Formula  Space group  System  Theory  Result
In5NP4  Imm2, orthorhombic  -  r²SCAN  calculated band-gap energy 0.0 eV
3R-gallium monoselenide  -  +1.6% axial strain along [11-20] at fixed cross-section  PET-MAD-S 1.6+D3(BJ) (machine-learned potential)  frequency of the lowest Γ-point optical mode (negative values denote imaginary frequencies) 57.40 cm^-1
Ta3In  P4/mmm, tetragonal  -  GGA-PBEsol  volume per atom 18 Å3/atom
Cu8Ag  I4/mmm, tetragonal  -  r²SCAN  frequency of the lowest Γ-point optical mode (negative values denote imaginary frequencies) 118.8 cm^-1